formula  space group  system  theory  remark  result
GeSe2 glass  -  reaction Ge-Se + HBr → Ge-Br + H-Se of one molecule with one Ge-Se bond, at one 2.44 Å bond picked for a low product, with the attacked Ge bonded to 2 Se, and the leaving Se to 2 Ge at an angle of 94° to the bond  PBE0-D3(BJ) on r²SCAN+rVV10 geometries  a learned potential made the glass; leaves out any barrier to the bond's final parting  computed E_g(Γ) at the transition state 2.33 eV
the reactant complex of the gas-phase abstraction Al(CH3)2Cl + NH2 → Al(CH2)(CH3)Cl + NH3  -  doublet  ωB97X-D3(BJ)  -  distance between the C and H atoms whose bond is broken in the reaction 1.09 Å; MBO(C–H) for the bond broken during the reaction 0.95; separation of the nitrogen and hydrogen atoms between which the reaction forms a bond 3.18 Å; Mayer bond order (MBO) of the N–H bond created during the reaction 0.00
alpha-quartz SiO2  P3221  Os on Si's site, charge -1, spin 3/2, about C2 symmetry, nucleus: Si with 4 O at 1.60 to 1.62 Å, 3.03 Å from the atom with the most spin, mean of 2 alike  HSE06  -  spin density integrated over the atom's Voronoi cell 0.007 electrons; PAW-sphere s spin population of the atom 0.001 electrons; p-projected spin magnetization within the atom's PAW sphere 0.003 electrons; N_d↑ − N_d↓ in the atom's PAW sphere 0.003 electrons
PtSSe/HfS2 van der Waals bilayer midway between AbC AcB and AbC BaC stacking, upper PtSSe layer with S facing HfS2, Se facing vacuum and Pt in between  -  sites lettered from the bottom, anions in capitals, strained to a common lattice  optB86b-vdW  not checked against measurements  electrostatic potential step Δφ across the slab (vacuum above minus below) 625.8 mV
β-Si3N4(0001) surface bearing 6.0 OH and 6.0 NH per nm², with 4.0 HCl per nm² adsorbed  -  1.50 nm² cell  r²SCAN+rVV10  a rebuilt layer, which a real surface needn't reach; from a provisional projection; the starting surface has a lower form  ⟨ICOHP⟩ of H–N bonds, added H bound to 1 N -8.54 eV; avg. H-N bond order from ICOBI, added H on 1 N 0.79
Cl substituting for Si at the coincidence interface of B20 CoSi(001) with two sheets of graphene  -  one solute atom per 0.77 nm², matched at 4:15 surface cells, rotated by 15°, graphene strained by 0.8% and -3%  rev-vdW-DF2  not checked against measurements; an idealized interface, with no sites tried inside the graphene; the interface was relaxed in a higher electronic state; the solute relaxes over 1 Å off that site  solute segregation energy to the energetically preferred site from a substitutional site in bulk CoSi (negative if bound) -3.86 eV
Ag in place of one Ti atom 1.3 Å below the Si-terminated C49-TiSi2(021) surface  -  axes a < c < b, Ag relaxes off the site  BEEF-vdW on rescaled rev-vdW-DF2 geometries  the same calculation in rev-vdW-DF2 missed its lab check on pure metals; the real surface would probably be partly covered by its own adatoms  Ag-for-Ti substitution energy vs. solid silver and titanium 2.58 eV; energy change on moving the impurity to this site from an equivalent site 4.5 Å below the surface -1.80 eV
interstitial O near the a-HfO2/a-In3GaZn2O8 interface  -  0.3 Å into the amorphous In3GaZn2O8 from interface 2, bonded to 1 Hf + 1 In + 1 O at charge 0, bonded to 2 Hf + 1 In at charge -2  TASK  one site in one model; the glass itself may hold the carrier; its depth differs with its charge; the same calculation in HSE06 missed its lab check  trap energy E_T − E_V for the 0/-2 transition, with respect to the a-In3GaZn2O8 valence band 1.25 eV
ZrSiO4 glass  -  one N2 molecule, at one cell's bottleneck, in a ring of 2 Zr, 3 Si and 5 O atoms, centred 1.85 Å from the nearest atom of the undisturbed glass, closest contact N to O 2.26 Å  rev-vdW-DF2 on r²SCAN+rVV10 geometries  not checked against measurements; a learned potential made the glass  permeation barrier (highest point on the lowest-barrier path through the glass, relative to the free gas) 2.78 eV; diffusion energy barrier ΔE_diff (top of the easiest pathway through the glass, with the lowest-energy site as zero) 2.36 eV
one H2 molecule on free-standing graphene with a divacancy whose 4 rim atoms each carry one H  -  dissociated and chemisorbed  r²SCAN+rVV10  one such state, which may not be the lowest  total m_spin 0.00 μ_B
gaseous BCl2(iPr-amd)  -  name: dichloro(N,N'-diisopropylacetamidinato)borane  ωB97M-V//ωB97X-D3(BJ)  -  energy of the optimised cation relative to the vertically ionised molecule -0.25 eV
F/Si(100)-(2×1) (two F per dimer, one on each atom)  -  one impact of a neutral 5 eV H atom, incident along the normal, aimed at a point 0.1 Å from the highest Si atom, on a line that passes 0.59 Å from F 1.5 Å above the top and 0.10 Å from Si at the top, slab at 0 K  r²SCAN molecular dynamics  one trajectory, not a mean  maximum depth d_max of H below the topmost host atom (negative above it) -0.67 Å; minimum projectile–F distance along the trajectory 0.80 Å; minimum projectile–Si distance along the trajectory 1.13 Å
pristine Pt(111)  -  C atom (in C2H5; bonded to 3 H and C) of the adsorbed product of the step ZnEt2 → ZnEt* + Et*, coverage 0.94 per nm²  RPBE ΔSCF on r²SCAN+rVV10 geometries  its lab check passed, but had no case like this; the program warned about the relaxation's electronic state; the product may have lower forms  C 1s BE (vs. E_F, one-point calibration to experiment) 283.58 eV
Ni at the Σ7(111) twist GB in fcc Cu  -  one solute atom per 1.16 nm²  PBEsol  only its sign in r2SCAN was checked against measurements  Rice-Wang change in work of separation per solute atom, solute at its most stable site on either fracture surface (negative if embrittling) 0.01 eV
interstitial O near the interface of SiO2 on 4H-SiC(11-20)  -  7.4 Å into the 4H-SiC from interface 2, bonded to 1 C + 2 Si at charge +2, bonded to 4 Si at charge -2  r2SCAN  one site in one model; its depth differs with its charge; the same calculation in HSE06 missed its lab check  effective correlation energy U_eff at charge state -1 -1.84 eV
amorphous In-Ga-Zn oxide (In:Ga:Zn = 2:1:3)  -  O atom (bonded to 3 In and 1 Zn; 1.61 Å from the defect) at interstitial H (charge -1; as a hydroxyl; nearest metals In at 2.3 Å, In at 2.5 Å, Zn at 2.5 Å, Zn at 2.6 Å and Zn at 2.7 Å)  LAK on r²SCAN geometries  such values missed their lab check; a learned potential made the glass; metals trap two of the electrons, and in HSE06 such forms are almost never as stable as charge +1; the sign means little, as η is near 1  C_Q(¹⁷O) -2.44 MHz